DFT results

## Cu2HgSiS4 (space group I-4)
hybrid DFT (HSE06) results
calculated minimum direct band gap: 2.01 eV
density ρ: 5.11 g/cm3
decomposition energy ΔEd (compound minus competing phases): 18 meV/atom
experiment: Cu2HgSiS4 (orthorhombic, Pmn21): density 5.2271 g/cm³ (X-ray density)

## Nb6GaAs (space group Pm-3)
r2SCAN+rVV10 results
density ρ: 8.62 g/cm3
decomposition energy ΔEd (compound minus competing phases): 61 meV/atom
cohesive energy of the solid: 6.16 eV per atom
density of states at the Fermi energy: 1.28 per eV per atom

## LaScN2 (space group R-3m)
hybrid DFT (HSE06) results
calculated bandgap: 0.8 eV

## LiMgPdAgSb2 (space group Pmm2)
r2SCAN+rVV10 results
B0: 72 GPa

## Mn2AlHf2N5 (space group R3m)
DFT (r2SCAN) results
calculated bandgap: 1.3 eV

## Al4CON2 (space group I-42m)
hybrid DFT (HSE06) results
calculated bandgap: 3.0 eV

## B6TeO12 (space group Pnnm)
hybrid DFT (HSE06) results
atomic volume: 10 Å^3/atom

## W2Ir2InGa (space group P-4m2), temperature: 300
Boltzmann equation in PET-MAD, on a structure that the potential relaxed and DFT didn't results
coherence fraction κC/κL at room temperature (MLIP, BTE): 0.94 %
Γ_4ph/Γ_total of heat-carrying modes (300 K, BTE, ML potential): 3.9 %
phonon mean free path at which the normalized cumulative κL reaches 0.5 (BTE with an MLFF, T = 300 K): 50.4 nm
κ_lat (a axis, 300 K, MLIP-BTE): 9.26 W/mK
lattice thermal conductivity κb at room temperature from BTE calculations with an ML potential: 9.26 W/mK
κL along c at room temperature (MLIP-BTE): 8.28 W/mK

## MgMnB4 (space group Pbam)
hybrid DFT (HSE06) results
remark: the magnetic order is undecided
net magnetization: 0.0 μ_B/atom

## Ge4S5 (space group Immm)
r2SCAN+rVV10 results
heat of formation: -0.2 eV per atom

## LuCoTe (space group F-43m)
DFT (r2SCAN) results
atomic volume: 20 Å^3/atom

## 2H-WTe2 (space group P63/mmc)
HSE06, on the structure from r2SCAN+D4 results
ion-clamped dielectric constant from the HSE06 hybrid functional: 13.62

## KMg2BiSe (space group P2/m)
r2SCAN+rVV10 results
B0: 28 GPa

## Tl2BaTe2(0001) slab (space group R-3m)
r2SCAN+rVV10 results
γ_surf: 0.2 J m⁻²

## TaW2GeSi5 (space group C2)
DFT (r2SCAN) results
density ρ: 10.08 g/cm3
cohesive energy of the solid: 5.91 eV per atom
density of states at the Fermi energy: 0.24 per eV per atom

## Tl4HfTiO6 (space group Amm2)
hybrid DFT (HSE06) results
atomic volume: 22 Å^3/atom